Calculated properties

Q: What does r2SCAN+D3(BJ)-ATM give for orthorhombic TiAl (space group Pmma)?
A: The ΔH_f is -0.3 eV per atom.
In experiments on TiAl (P4/mmm), the formation enthalpy is -72.4 kJ/mol (from fcc Al and alpha-Ti).

Q: What does vdW-DF-cx give for rhombohedral MgCu9Sn2 (space group R-3m) (remark: doubtful: it includes the strain energy of another functional's geometry)?
A: The ΔH_f is 0.0 eV per atom.

Task: estimate the PBEsol result for NaCoNi2O6 (space group C2/m).
Answer: ΔH_f -1.1 eV per atom

Task: estimate the r2SCAN result for monoclinic AgAuC2N2S2 (space group Cc).
Answer: ΔH_f 0.2 eV per atom

Q: What does PET-OMat-S (machine-learned potential) give for tetragonal Mg2Pd4Pt2B (space group I4/mmm)?
A: The ΔH_f is -0.7 eV per atom.

Task: estimate the MACE-MPA-0 (machine-learned potential) result for orthorhombic EuCuGa2 (space group Cmcm).
Answer: ΔH_f -0.4 eV per atom

Task: estimate the PBEsol result for SrScPt2Ga2 (space group P-3m1).
Answer: ΔH_f -1.0 eV per atom

Task: estimate the MS-PBEl result for triclinic Sn2Ge2RuP4 (space group P1) (remark: doubtful: it includes the strain energy of another functional's geometry).
Answer: ΔH_f -0.1 eV per atom

Q: What does PBEsol give for monoclinic ordered CsNa0.5Li0.5GeF6 (space group C2)?
A: The ΔH_f is -2.8 eV per atom.

Q: What does r2SCAN+D3(BJ) give for trigonal TeP2O6Cl2 (space group P-3)?
A: The ΔH_f is -1.7 eV per atom.

Q: What does MACE-MPA-0 (machine-learned potential) give for cubic ordered In0.25Ga0.75Se (space group Pm-3m)?
A: The ΔH_f is -0.4 eV per atom.

Task: estimate the PBEsol result for Ca5Pd4Ag (space group P4/mmm).
Answer: ΔH_f -0.6 eV per atom

Q: What does r2SCAN give for tetragonal Fe2AlB2 (space group P4/mbm)?
A: The ΔH_f is -0.3 eV per atom.

Task: estimate the PBEsol result for orthorhombic NbV2W9 (space group Immm).
Answer: ΔH_f -0.1 eV per atom

Task: estimate the BEEF-vdW result for tetragonal TiPd2Zn3 (space group P4mm) (remark: doubtful: it includes the strain energy of another functional's geometry).
Answer: ΔH_f -0.4 eV per atom

Task: estimate the r2SCAN result for orthorhombic Ca2Mg2CuSe5 (space group Imm2).
Answer: ΔH_f -1.4 eV per atom